Calculated properties

With PET-OMAD-S (machine-learned potential), we obtain for the Sc-Ru-Cd compound Sc3Ru2Cd in P4/mmm a B0 of 106 GPa.
With rev-vdW-DF2, we obtain for gallium monosulfide (GaS) in R-3m (under uniaxial strain of -2% in the [11-20] direction) a strain-induced change in total energy of 2.808 meV/atom and a uniaxial stress (+ tensile, − compressive) of -2.055 GPa.
Calculations on PbMg2ZnSeTe3 in Amm2 with r²SCAN yield an electron effective mass of 0.25 m0.
Calculations on BaPtGa3 in I4mm with AM05 yield an average DOS within approximately ±0.2 eV of the Fermi level of 0.486 states/eV per atom.
With vdW-DF2, we obtain for the Ta-Pd-Pt compound Ta4Pd5Pt in Cmmm a formation enthalpy of -0.34 eV per atom.
Calculations on the gadolinium boride Gd2B in R-3m with PBEsol yield a formation enthalpy of 0.06 eV per atom.
With LDA, we obtain for fluorite-type nickel disilicide (remark: without LO-TO splitting) a highest-frequency Γ mode without LO–TO splitting of 336 cm-1.
With r²SCAN, we obtain for the scandium yttrium nitride Sc4YN5 in I4/m a calculated energy gap of 0.43 eV.
With LDA, we obtain for AlGa3O4F4 in P3m1 a formation enthalpy of -2.70 eV per atom.
With rev-vdW-DF2, we obtain for CuAl2Se4 in P-42m an average DOS within approximately ±0.2 eV of the Fermi level of 0.592 states/eV per atom.
Calculations on the cesium beryllium phosphide CsBeP in P-6m2 with PBEsol yield an isotropic shear modulus μ (Hill approximation) of 32.03 GPa, a Hill-averaged Young's modulus of 77.78 GPa, a single-crystal elastic constant C11 of 116.2 GPa, a single-crystal elastic constant C12 of 30.38 GPa and a single-crystal elastic constant C13 of 7.15 GPa.
Calculations on titanium monoarsenide (TiAs) in P6_3/mmc (at 2.5 GPa) with HSE06 yield a calculated energy gap of 0.00 eV.
Calculations on CsRb2Na3Sb2 in R-3m with MACE-MPA-0 (machine-learned potential) yield a volume of 44.9 Å³ per atom.
Calculations on Sr2PtAl2Ga in P-6m2 with HSE06 yield an average DOS within approximately ±0.2 eV of the Fermi level of 0.637 states/eV per atom.
Calculations on Hg2Mg2Se3Te in P-4m2 with PBEsol yield a single-crystal elastic constant C33 of 50.67 GPa, a single-crystal elastic constant C44 of 20.16 GPa, a Poisson's ratio (Hill) of 0.361, a longitudinal wave speed cL in a polycrystal of 3.326 km s⁻¹, a speed of sound (shear waves, polycrystal) of 1.549 km s⁻¹ and an elastic Debye temperature θD of 169.5 K.
With HSE06, we obtain for SiGeO4 in Pnc2 a calculated energy gap of 5.57 eV.